Simulation summary

Calculations on Fr2NbIBr5 (space group I4mm) with r2SCAN+rVV10 yield an effective valence band density of states (300 K) of 3.3e+19 cm⁻³, a separation of the two highest valence bands in the VBM spin channel of 1.74 eV and an absolute energy difference between the majority- and minority-spin VBMs of 1.34 eV.
With r2SCAN+rVV10, we obtain for C22H28CoN2O10 (space group P-1) an effective valence band density of states (300 K) of 6e+20 cm⁻³, a separation of the two highest valence bands in the VBM spin channel of 0.12 eV and an absolute energy difference between the majority- and minority-spin VBMs of 0.49 eV.
With r2SCAN+U, we obtain for Mo3O4(PO4)3 (space group P-1) an effective valence band density of states (300 K) of 1.3e+20 cm⁻³, a separation of the two highest valence bands in the VBM spin channel of 0.07 eV and an absolute energy difference between the majority- and minority-spin VBMs of 1.34 eV.
With r2SCAN+rVV10, we obtain for C6H12ClCuNO5 (space group Cc) an effective valence band density of states (300 K) of 7e+20 cm⁻³, a separation of the two highest valence bands in the VBM spin channel of 0.00 eV and an absolute energy difference between the majority- and minority-spin VBMs of 0.09 eV.
Calculations on C12H10CuN4O4 (space group P21/c) with r2SCAN+rVV10 yield an effective valence band density of states (300 K) of 2e+20 cm⁻³, a separation of the two highest valence bands in the VBM spin channel of 0.00 eV and an absolute energy difference between the majority- and minority-spin VBMs of 0.11 eV.
With r2SCAN+U, we obtain for Mg2VO4 (space group I41/amd) an effective valence band density of states (300 K) of 1.8e+20 cm⁻³, a separation of the two highest valence bands in the VBM spin channel of 0.00 eV and an absolute energy difference between the majority- and minority-spin VBMs of 2.66 eV.
Calculations on KNiAsF6 (space group P3) with r2SCAN+U yield an effective valence band density of states (300 K) of 1.2e+21 cm⁻³, a separation of the two highest valence bands in the VBM spin channel of 0.78 eV and an absolute energy difference between the majority- and minority-spin VBMs of 0.11 eV.
Calculations on NpMoO4(OH)2 (space group P-1) with r2SCAN yield an effective valence band density of states (300 K) of 2.5e+20 cm⁻³, a separation of the two highest valence bands in the VBM spin channel of 0.12 eV and an absolute energy difference between the majority- and minority-spin VBMs of 1.59 eV.
With r2SCAN, we obtain for K2PuF6 (space group Immm) an effective valence band density of states (300 K) of 9e+20 cm⁻³, a separation of the two highest valence bands in the VBM spin channel of 0.29 eV and an absolute energy difference between the majority- and minority-spin VBMs of 2.04 eV.
With r2SCAN+U, we obtain for Mn3Ti3Te2O16 (space group Cm) an effective valence band density of states (300 K) of 3.4e+20 cm⁻³, a separation of the two highest valence bands in the VBM spin channel of 0.43 eV and an absolute energy difference between the majority- and minority-spin VBMs of 1.16 eV.
Calculations on Sr2Fe3Sb(PO4)6 (space group R3) with r2SCAN+U yield an effective valence band density of states (300 K) of 3.9e+20 cm⁻³, a separation of the two highest valence bands in the VBM spin channel of 0.03 eV and an absolute energy difference between the majority- and minority-spin VBMs of 0.18 eV.
Calculations on K2MnVF6 (space group Fm-3m) with r2SCAN+U yield an effective valence band density of states (300 K) of 3.6e+21 cm⁻³, a separation of the two highest valence bands in the VBM spin channel of 0.00 eV and an absolute energy difference between the majority- and minority-spin VBMs of 2.08 eV.
Calculations on Ba2CuAlF9 (space group P21) with r2SCAN yield an effective valence band density of states (300 K) of 5.5e+20 cm⁻³, a separation of the two highest valence bands in the VBM spin channel of 0.00 eV and an absolute energy difference between the majority- and minority-spin VBMs of 0.69 eV.
With r2SCAN+U+rVV10, we obtain for CsCrGe2Cl8 (space group P-3) an effective valence band density of states (300 K) of 1.8e+20 cm⁻³, a separation of the two highest valence bands in the VBM spin channel of 0.17 eV and an absolute energy difference between the majority- and minority-spin VBMs of 0.14 eV.
Calculations on SrCa7Mn6Cr2O23 (space group P1) with r2SCAN+U yield an effective valence band density of states (300 K) of 6.4e+20 cm⁻³, a separation of the two highest valence bands in the VBM spin channel of 0.01 eV and an absolute energy difference between the majority- and minority-spin VBMs of 0.99 eV.
Calculations on BaFe2Cl8 (space group C2/c) with r2SCAN+U+rVV10 yield an effective valence band density of states (300 K) of 7.2e+20 cm⁻³ and a separation of the two highest valence bands in the VBM spin channel of 0.01 eV.